Task: estimate the r²SCAN+rVV10 result for the (010) surface of yttrium scandium indium selenide (Y2ScIn3Se6) in C2/m (18.0 Å slab).
Answer: EA 3.03 eV

Q: What does PBEsol give for the (001) surface of yttrium rhenium silicide (YRe4Si2) in P4_2/mnm (10.3 Å slab)?
A: The surface energy σ is 3.01 J m⁻².

Task: estimate the r2SCAN result for Pt substituting for Au (5-fold site) in LaAu3In4 in P4/mmm (1 in 12).
Answer: substitutional energy -0.55 eV

Q: What does PBEsol+DMFT give for In(Ge) in manganese germanide (Mn3Ge) in P6_3/mmc (substituted fraction x = 1/6)?
A: The highest long-lived on-site d-electron moment in the paramagnetic (PM) phase is 1.684 μB and the max. d-shell μ_inst is 2.506 μB.

Q: What does rVV10 give for Li2PbGeCl6 in R3 (remark: doubtful: it includes the strain energy of another functional's geometry)?
A: The enthalpy of formation is -1.51 eV per atom.

Task: estimate the HISS result for the (100) surface of Ga5P2As2Sb in C2 (17.9 Å film).
Answer: calculated minimum direct band gap 1.775 eV

Task: estimate the SCAN+rVV10 result for Cl(Br) in francium lutetium silver bromide (Fr2LuAgBr6) in I4/mmm (substituted fraction x = 1/18) (remark: doubtful: it includes the strain energy of another functional's geometry).
Answer: substitutional energy -0.37 eV

Task: estimate the WC result for V(Na)[0] in sodium lithium rhodium hydride (Na2LiRhH6) in Fm-3m (pure-element reservoirs, 40-atom supercell).
Answer: formation energy 3.81 eV

Task: estimate the r²SCAN+D3(BJ) result for P substituting for Se (site 2 of 3) in Ga8TeSe3S4 in P1 (1 in 6).
Answer: substitutional energy 1.64 eV

Q: What does r²SCAN+rVV10 give for Sn(Hf) in hafnium tritelluride in P2_1/m (with 12.5% tin)?
A: The a is 5.926 Å, the lattice parameter b is 3.918 Å, the cell parameter along the c axis is 10.21 Å, the doped-site bond distance d_avg, averaged over the 8 nearest neighbours is 3.154 Å and the relative change in volume per atom is 1.106 %.

Task: estimate the r2SCAN result for the (110) surface of LiBi3O4At2 in Amm2 (4.0 Å slab).
Answer: EA 3.06 eV

Task: estimate the PET-OMAD-S (machine-learned potential) result for the (101) surface of intermetallic Ba9In4 in I4/m (5.4 Å slab).
Answer: surface energy σ 0.25 J m⁻²

Task: estimate the HSE03 result for the (100) surface of intermetallic Pd4Au5 in I4/mmm (12.8 Å slab) (remark: doubtful: it includes the strain energy of another functional's geometry).
Answer: surface energy σ 1.38 J m⁻²

Task: estimate the r2SCAN result for Hf6MnZn5 in Immm.
Answer: a 4.614 Å, lattice parameter b 6.537 Å, cell parameter along the c axis 13.78 Å, ρ_calc 11.61 g/cm3, average nearest-neighbor distance 2.784 Å and closest atom–atom distance 2.744 Å

Q: What does HSE06 give for Ni(Sn)[0] (site 3 of 3) in intermetallic Sr2PdNi3Sn4 in P-4m2 (pure-element reservoirs, 30-atom supercell) (remark: doubtful: it includes the strain energy of another functional's geometry)?
A: The formation energy is 2.17 eV.

Task: estimate the WC result for the (100) surface of GaAl4PSb4 in Imm2 (4.3 Å film) (remark: doubtful: it includes the strain energy of another functional's geometry).
Answer: surface energy σ 0.56 J m⁻²

Q: What does MACE-MPA-0 (machine-learned potential) give for intermetallic Rh4NiIn5 in P4/mmm?
A: The modulus of rigidity (Hill average) is 43.76 GPa, the isotropic Young's modulus in the Voigt–Reuss–Hill (VRH) scheme is 118.6 GPa, the c11 is 165.0 GPa, the c12 is 122.8 GPa, the c13 is 122.7 GPa and the c33 is 164.1 GPa.

Q: What does BEEF-vdW give for a neutral In-on-Pt antisite (site 2 of 3) in La2Pt4InSi3 in P-4m2 (30-atom cell)?
A: The density of states within about 0.4 eV of the Fermi energy is 0.498 states/eV per atom.

Q: What does PBEsol give for HfZr4Co5 in P4/mmm?
A: The density of states within about 0.4 eV of the Fermi energy is 1.018 states/eV per atom and the spin polarisation of the electronic states near the Fermi level is -1.82 %.

Q: What does r²SCAN+SOC give for the (11-20) surface of Sc4GaC2Sb in P-6m2 (5.0 Å slab) (remark: doubtful: it includes the strain energy of another functional's geometry)?
A: The surface energy σ is 1.54 J m⁻².

Q: What does AM05 give for an isolated sheet of tin zinc sulfide (SnZnS2) (remark: doubtful)?
A: The EA is 3.91 eV.

Q: What does MS-B86bl give for Al(As) (next to 3 Pd and 6 Y) in yttrium palladium arsenide (YPdAs) in P31m (substituted fraction x = 1/9)?
A: The calculated ε(lowest unoccupied) − ε(highest occupied) is 0.000 eV.

Q: What does optB86b-vdW give for Ru4Co7Ni in P3m1 (remark: doubtful: it includes the strain energy of another functional's geometry)?
A: The enthalpy of formation is 0.12 eV per atom.

Q: What does PBEsol give for Ga(Sn) in a sheet of tin hafnium fluoride (Sn2HfF8) (substituted fraction x = 1/8)?
A: The M_tot per cell is 1 μB and the largest local magnetic moment (spin contribution) is 0.224 μB.